Within HSE, F on Se's site in Cu2HgSiSe3S (Cm) (site 2a at 0.64 0 0.21) (remark: further charges may be stable) is found to have a transition level above valence band (+1/-1) of 0.98 eV and a transition level below conduction band (+1/-1) of 0.10 eV.
Within r2SCAN with HSE06 band edges, N incorporated on the O sublattice in YSc₃O₆ (No. 206) (remark: further charges may be stable) is found to have a transition level above valence band (+3/+2) of 0.50 eV.
Sb on In's site in In3AlSb4 (I-42m) (site 4d at 0 0.5 0.25) was studied in HSE (remark: further charges may be stable), where its transition level above valence band (+2/+1) equals 0.37 eV, its transition level below conduction band (+2/+1) equals 0.46 eV, its transition level above valence band (+1/0) equals 0.72 eV and its transition level below conduction band (+1/0) equals 0.11 eV.
Within DD-RSH-CAM, a vacant As site in K₃Ag₃As₂ (No. 166) is found to have a transition level above valence band (+1/0) of 1.77 eV and a transition level below conduction band (+1/0) of 0.28 eV.
Within DD-RSH-CAM, an interstitial H atom in half-Heusler LaPdBi is found to have a transition level above valence band (0/-1) of 0.00 eV and a transition level below conduction band (0/-1) of 0.26 eV.
Within DD-RSH-CAM, an As-on-Al antisite defect in Al₄Sb₃As (No. 215) is found to have a transition level above valence band (+2/+1) of 0.31 eV and a transition level above valence band (+1/0) of 0.71 eV.
A vacant B site in Ba₂Ca(BO₃)₂ (No. 12) was studied in HSE, where its transition level above valence band (+2/+1) equals 0.52 eV.
An interstitial Ag atom in amorphous aluminum-nitrogen-oxygen (42.9 at.% Al, 14.3 at.% N and 42.9 at.% O) (mean over sites) was studied in HSE (remark: this method failed its lab check in oxides; a learned potential made the glass; the carrier often lies away from the defect), where its transition level above valence band (+2/+1) equals 0.55 eV and its transition level below conduction band (+2/+1) equals 4.02 eV.
Within PBE0, a vacant O site adjacent to a vacant Al site in rhombohedral LaAlO₃ (No. 167) (remark: a level of v_Al–v_O may be missing) is found to have a transition level above valence band (-1/-2) of 4.68 eV and a transition level above valence band (-2/-3) of 5.10 eV.
Li on Be's site next to Li on Be's site in wurtzite BeO (P63mc) was studied in HSE, where its transition level above valence band (0/-1) equals 0.94 eV and its transition level below conduction band (0/-1) equals 8.63 eV.
Within r2SCAN with HSE06 band edges, Ti vacancy in SrTiSiO5 (C2/c) (remark: further charges may be stable) is found to have a transition level above valence band (0/-4) of 2.09 eV and a transition level below conduction band (0/-4) of 2.43 eV.
Within HSE, a Se self-interstitial in Tl₂HfSe₃ (No. 11) (remark: further charges may be stable) is found to have a transition level above valence band (0/-2) of 0.80 eV and a transition level below conduction band (0/-2) of 0.22 eV.
Ti incorporated on the Nb sublattice in B-Nb₂O₅ (No. 15) was studied in r2SCAN with HSE06 band edges, where its transition level above valence band (+3/+2) equals 0.92 eV.
Fe incorporated on the Ca sublattice in Sr₂CaO₃ (No. 164) was studied in r2SCAN with HSE06 band edges, where its transition level above valence band (+3/+2) equals 0.36 eV and its transition level above valence band (+2/+1) equals 1.00 eV.
Within DD-RSH-CAM, a Cu self-interstitial in NdCuS₂ (No. 14) (remark: 4f levels left out) is found to have a transition level above valence band (+1/-1) of 2.17 eV and a transition level below conduction band (+1/-1) of 0.15 eV.
Within r²SCAN, Ru incorporated on the Al site in amorphous aluminum-nitrogen (50 at.% Al and 50 at.% N) (mean over sites) (remark: the same calculation in HSE06 failed its lab check in oxides; a learned potential made the glass) is found to have a transition level above valence band (+3/+2) of -0.60 eV, a transition level above valence band (+2/+1) of 0.00 eV, a transition level above valence band (+1/0) of 1.00 eV, a transition level above valence band (0/-1) of 1.80 eV and a transition level above valence band (+3/+1) of -0.30 eV.